Simulation summary

Calculations on KAgF₂ in #194 with optB88-vdW yield a volume of 17 Å^3/atom.
Calculations on MgAg₂SiSe₄ in #121 (-3% uniaxial strain along [001]) with r2SCAN+SOC yield a total energy per atom referenced to zero strain of 2.214 meV/atom and a σ (uniaxial, tension positive) of -0.904 GPa.
Calculations on InSbCl₆ in #149 with rVV10 yield an electron effective mass of 0.72 m_e.
With PBEsol, we obtain for W₂RuPt in #123 a single-crystal elastic constant C33 of 552.8 GPa, a single-crystal elastic constant C44 of 225.7 GPa, a Drude ħω_p (rms average over x, y and z) of 6.352 eV, a Drude plasma frequency for light polarized in the basal plane of 6.486 eV, a Drude ħω_p (c-axis component) of 6.076 eV and an orientationally averaged ρλ figure of merit of 8.653 10⁻¹⁶ Ω m².